DFT results

r²SCAN+U run on tetragonal MnOs2O6 (P42/mnm) finished: shear modulus = 87 GPa, Young's modulus = 227 GPa
r2SCAN run on monoclinic ordered Ba2Mg0.5Zn0.5IrO6 (P21/m) finished: shear modulus = 52 GPa, Young's modulus = 137 GPa
r²SCAN+U run on hexagonal BiZn2FeO5 (P63/mmc) finished: shear modulus = 43 GPa, Young's modulus = 117 GPa
r2SCAN run on monoclinic TlBiO4 (P21/c) finished: shear modulus = 39 GPa, Young's modulus = 106 GPa
r2SCAN run on monoclinic Ca3Fe2Pd2As4 (C2/m) finished: shear modulus = 37 GPa, Young's modulus = 97 GPa
r2SCAN run on tetragonal LiCu3Al4Te8 (P-4) finished: shear modulus = 24 GPa, Young's modulus = 61 GPa
r2SCAN run on hexagonal ScTaN2 (P63/mmc) finished: shear modulus = 211 GPa, Young's modulus = 511 GPa
r²SCAN+U+rVV10 run on monoclinic FeTaO4 (C2/m) finished: shear modulus = 65 GPa, Young's modulus = 174 GPa
r2SCAN run on V2Mn4Si5 (Ibam) finished: shear modulus = 110 GPa, Young's modulus = 268 GPa
r²SCAN+U run on Li3MnAl2NbO7 (P3m1) finished: shear modulus = 91 GPa, Young's modulus = 228 GPa
r²SCAN+U run on Cu7PdO6 (C2/m) finished: shear modulus = 21 GPa, Young's modulus = 60 GPa
r²SCAN+U+rVV10 run on trippkeite CuAs2O4 finished: shear modulus = 19 GPa, Young's modulus = 50 GPa
r2SCAN run on tetragonal Ta2Mn3Fe (P4/mmm) finished: shear modulus = 84 GPa, Young's modulus = 217 GPa
r2SCAN run on monoclinic GdRuO4 (Pc) finished: shear modulus = 60 GPa, Young's modulus = 160 GPa
r2SCAN run on rhombohedral ScBe3AlC3 (R3m) finished: shear modulus = 168 GPa, Young's modulus = 387 GPa
r2SCAN run on orthorhombic MgBeH4 (Pnma) finished: shear modulus = 25 GPa, Young's modulus = 56 GPa